Simulation summary

With r2SCAN on HSE06 geometries, we obtain for a S_N-Mn_Ga pair in wurtzite GaN (space group P6_3mc) (charge +1, spin 2, about Cs symmetry, nucleus: Ga with 4 N at 1.94 to 1.98 Å, 3.13 Å from the atom with the most spin, mean of 2 alike) (remark: the sign means little, as η is near 1) a C_Q(⁶⁹Ga) of 8.01 MHz.